At the rev-vdW-DF2 level, an ordered monolayer of the phosphonic acid C8H19O3P (R-PO(OH)2 → RPO3H* + ½ H2, R = octyl) on pristine Cu(110) (3.19 × 10¹⁴ molecules/cm², 2 per cell) (remark: not checked against measurements; a thicker slab binds a little more weakly) shows an energy change per molecule on reaction of the gas with the uncoated surface (negative if energy is released) of -2.35 eV and a grafting energy per unit area from the vapour onto the ungrafted surface (negative = favourable) of -7.5 eV/nm². At the GGA-PBEsol level, HfO2 in the monoclinic P21/c phase with La on 12.5% of the cation sites and charge-compensating O vacancies on 3.12% of the O sites, with layer-by-layer dopant filling of adjacent cation planes normal to the polar phase's a axis (no applied stress or strain, modeled with a Hf28La4O62 cell) (remark: not checked against measurements) shows an average ion-clamped dielectric constant ε_∞ of 4.91. According to HSE, Mg on Al's site next to Ti on Al's site in wurtzite AlN (space group P63mc) (charge -1, spin 1/2, about Cs symmetry, nucleus: N with 2 Al at 1.84 Å, 1 Ti at 1.90 Å and 1 Mg at 2.07 Å, 1.9 Å from the atom with the most spin) has a p-projected spin magnetization within the atom's PAW sphere of -0.016 electrons. According to HSE, fluorine at an interstitial site adjacent to a substitutional zirconium impurity at the silicon site (F_i–Zr_Si) in low quartz (silicon(IV) oxide) (charge 0, spin 1/2, about C1 symmetry, nucleus: Si with 4 O at 1.61 Å, 3.32 Å from the atom with the most spin) (remark: the isotropic part lacks core polarization) has an isotropic HFCC of ²⁹Si of 2.08 MHz and a ²⁹Si anisotropic hyperfine parameter b (with A∥ = a + 2b) of -0.34 MHz.